{"compound": "aminated monoclinic HfO2(001), with 3.8 bridging NH2 and 3.8 bridging OH per nm², then modified (added HF: 5.7 per nm²)", "system": "recoil ejection of F from the surface, kick along the outward normal to the F atom, which has 1 F-Hf bond to the surface and lies 2.32 Å below the highest atom, 1.06 nm² cell at 0 K", "method": "r2SCAN molecular dynamics", "remark": "not checked against measurements; the fragment may still share charge with the slab where its flight was stopped; from the kinematics of one elastic head-on hit from behind, so not a sputtering threshold", "minimum He ion energy to give the threshold recoil [eV]": 14.6, "minimum Ne ion energy to give the threshold recoil [eV]": 8.40, "minimum Ar ion energy to give the threshold recoil [eV]": 9.61, "minimum Kr ion energy to give the threshold recoil [eV]": 13.9, "minimum Xe ion energy to give the threshold recoil [eV]": 19.0, "minimum electron energy to give the threshold recoil [keV]": 68.2}